First-principles data

We ran r²SCAN on Cl on O's site next to N on O's site in Cu2O [Pn-3m] (charge 0, Cs symmetry) (remark: the structure may be metastable in r2SCAN) and found that its mean distance from N to 4 Cu neighbours (for the defect's N) is 1.846 Å and its net spin moment is 0 μB.